- Si3N4, recoiling N atom, β-Si3N4 structure, off the threefold axes, bonded to 3 Si, 182-atom cell at 0 K: r²SCAN molecular dynamics (remark: not checked against measurements) mean threshold displacement energy (for any lasting damage, over 6 random directions) 28.5 eV, lowest threshold displacement energy (for any lasting damage, of 12 directions tried) 16.4 eV, mean threshold displacement energy (for a Frenkel pair, not necessarily of the struck atom, over 6 random directions) 28.5 eV, lowest threshold displacement energy (for a Frenkel pair, not necessarily of the struck atom, of 12 directions tried) 16.4 eV